Computed values

HSE06 hybrid DFT predicts that AsLi3O4 [Pmn21] has a theoretical E_gap of 6.54 eV.

r2SCAN meta-GGA predicts that CuTlAs [P4/nmm] has a volume of 22.1 Å³ per atom.

the bands' velocities (r2SCAN, with PBEsol's spin-orbit correction) predicts that C3Hf2Nb [P-3m1] has a plasma energy ħω_p (r2SCAN) of 4.78 eV.

r2SCAN meta-GGA gives Dy2HfS5 [Pnma] a crystallographic density Dx of 6.84 g cm⁻³ and an E_compound − E_competing phases of 5 meV atom⁻¹.

r2SCAN+rVV10 predicts that GeHfS3 [Pnma] has a crystallographic density Dx of 5.02 g cm⁻³, an E_compound − E_competing phases of 5 meV atom⁻¹ and a cohesive energy of 5.19 eV atom⁻¹.

r2SCAN meta-GGA predicts that GeIn2Sr3 [Cmcm] has a net spin moment of 0.00 μB per atom.

r2SCAN meta-GGA gives Pt3Se2 [R32] a net spin moment of 0.00 μB per atom.

r2SCAN meta-GGA gives cubic CTi2 (111) a work function Φ of 4.59 eV.